According to HSE06 hybrid DFT, antisite Ga on the Sb sublattice (Ga$_{\mathrm{Sb}}$) in gallium(III) antimonide-I (in its lowest form at each charge) (remark: not checked against measurements) has a triply degenerate eigenvalue of the elastic dipole tensor (q = -2, E$_F$ = E$_v$, > 0 for dilatation of the crystal) of -2.4 eV.
At the DD-r2SCAN level, an Ir atom occupying a Ga lattice site (Ir$_{\mathrm{Ga}}$) in ZB gallium monoarsenide (in its lowest form at each charge) (remark: the spin is unsure) shows a triply degenerate eigenvalue of the elastic dipole tensor (q = -1, E$_F$ = E$_v$, > 0 for dilatation of the crystal) of -0.3 eV.
According to DFT (PBEsol), the Hf interstitial (Hf$_{\mathrm{i}}$) in cubic calcium difluoride (in the lowest form on its migration path) (remark: a rival form or path lies close; the supercell may bias an open shell's anisotropy; not checked against measurements) has a triply degenerate eigenvalue of the elastic dipole tensor (q = +2, E$_F$ = E$_v$, > 0 for dilatation of the crystal) of 12.5 eV.
According to r2SCAN meta-GGA, a Ti atom occupying a B lattice site (Ti$_{\mathrm{B}}$) in zinc-blende boron nitride (in its lowest form at each charge) (remark: not checked against measurements) has a triply degenerate eigenvalue of the elastic dipole tensor (q = +1, E$_F$ = E$_v$, > 0 for dilatation of the crystal) of 27.9 eV.